Simulation summary

According to HSE06, TiNb₃CN₃ [P3m1] (-0.8% (0001) biaxial strain) has a computed electronic band gap of 0.00 eV.

According to rVV10, NbCo₂ [P6₃/mmc] (under biaxial strain of +1.6% in the (0001) plane, other dimensions fixed) has a computed electronic band gap of 0.00 eV. Experimentally, unstrained NbCo2 (MgCu2 type, Fd-3m) has a band gap of 0 eV (a metal, no gap).

According to HSE06, Ba2CoOsO6 [I4/mmm] (remark: not the ground state) has a computed electronic band gap of 0.00 eV.

At the GW (G0W0@r²SCAN) level, LaScWO₆ [P312] (lattice parameters set to LaAlWO₆ values) shows a computed electronic band gap of 5.18 eV.